Simulation summary

We ran DFT (r2SCAN) on the (11-20) surface plane of Ni$_{2}$ScLaSi$_{2}$ (space group P-3m1) (slab thickness = 6.2 Å) and found that its average DOS within approximately ±0.2 eV of the Fermi level is 0.732 states/eV per atom.
When the (100) surface plane of CoWZrSi$_{2}$ (space group I-4m2) (slab thickness = 7.5 Å) is calculated with HISS, the average DOS within approximately ±0.2 eV of the Fermi level is 0.379 states/eV per atom, the spin polarisation of the electronic states near the Fermi level is 46.59 % and the maximum atom-resolved spin moment is 1.769 μ_B.
We ran DFT (r2SCAN) on the (100) surface plane of Au$_{2}$RhY (space group I-4m2) (slab thickness = 12.5 Å) and found that its average DOS within approximately ±0.2 eV of the Fermi level is 0.393 states/eV per atom.
When Rh$_{3}$V$_{2}$ (space group Immm) is calculated with optB88-vdW, the average DOS within approximately ±0.2 eV of the Fermi level is 1.044 states/eV per atom.
When Sc5Ru4In (space group P4/mmm) is calculated with N12, the average DOS within approximately ±0.2 eV of the Fermi level is 0.655 states/eV per atom.
We ran DFT (r2SCAN) on the (001) surface of CrB4 (space group Pnnm) (7.1 Å film) and found that its average DOS within approximately ±0.2 eV of the Fermi level is 0.252 states/eV per atom, its spin polarisation of the electronic states near the Fermi level is -33.00 % and its maximum atom-resolved spin moment is 1.301 μ_B.
When the (11-20) surface of SrZnGa (space group P63/mmc) (4.5 Å film) is calculated with r2SCAN+SOC (remark: doubtful), the average DOS within approximately ±0.2 eV of the Fermi level is 0.866 states/eV per atom.
We ran r2SCAN+rVV10 on BaPt2AsSb (space group P21/m) (remark: doubtful) and found that its average DOS within approximately ±0.2 eV of the Fermi level is 0.457 states/eV per atom.
We ran r2SCAN+SOC on the (110) surface plane of Ag$_{2}$TiHf (space group P4mm) (slab thickness = 4.7 Å) and found that its average DOS within approximately ±0.2 eV of the Fermi level is 1.184 states/eV per atom.
When the (100) surface plane of CuRhScSi$_{2}$ (space group I-4m2) (slab thickness = 7.7 Å) is calculated with DFT (r2SCAN), the average DOS within approximately ±0.2 eV of the Fermi level is 0.554 states/eV per atom.
We ran DFT (LDA) on the (110) surface plane of Au$_{2}$MnMg (space group P4/mmm) (slab thickness = 11.3 Å) and found that its average DOS within approximately ±0.2 eV of the Fermi level is 0.474 states/eV per atom, its spin polarisation of the electronic states near the Fermi level is -38.20 % and its maximum atom-resolved spin moment is 3.836 μ_B.
We ran DFT-PBEsol on the (010) surface plane of Al$_{4}$RuMo (space group Cmmm) (slab thickness = 16.9 Å) and found that its average DOS within approximately ±0.2 eV of the Fermi level is 0.638 states/eV per atom.
When the (110) surface plane of InPd$_{2}$Mg$_{3}$ (space group P4/mmm) (slab thickness = 8.7 Å) is calculated with DFT-PBEsol, the average DOS within approximately ±0.2 eV of the Fermi level is 0.478 states/eV per atom.
When the (110) surface plane of TiHf$_{2}$Mg$_{2}$ (space group I4/mmm) (slab thickness = 8.5 Å) is calculated with mBEEF, the average DOS within approximately ±0.2 eV of the Fermi level is 1.027 states/eV per atom.
We ran DFT (r2SCAN) on the (10-10) surface plane of Cu$_{3}$Pt$_{3}$Ti$_{2}$ (space group R32) (slab thickness = 10.1 Å) and found that its average DOS within approximately ±0.2 eV of the Fermi level is 0.586 states/eV per atom.
We ran hybrid DFT (HSE06) on the (10-10) surface plane of RhSr$_{6}$Sb$_{2}$ (space group P-62m) (slab thickness = 22.5 Å) and found that its average DOS within approximately ±0.2 eV of the Fermi level is 0.463 states/eV per atom.